crystal	symmetry	case	functional	remark	result
NiAg$_{2}$Cu$_{4}$	R3m	(11-20) slab, 4.0 Å film	HSEsol	-	magnetic moment 0.12 μB per atom
HfSnS$_{4}$	Imma	-	HSE06@PBE	-	calculated energy band gap 1.19 eV
CoPt$_{2}$Ni$_{3}$	Cm	-	hybrid DFT (HSE06)	doubtful: it includes the strain energy of another functional's geometry	ΔH$_{f}$ -0.35 eV/atom
ordered PdNiGe$_{0.5}$Si$_{0.5}$	P4mm	neutral V$_{\mathrm{Pd}}$ (next to 4 Ge, 4 Ni, 4 Pd and 1 Si), 24-atom cell, from the pure elements	hybrid DFT (HSE06)	doubtful: it includes the strain energy of another functional's geometry	formation enthalpy 2.22 eV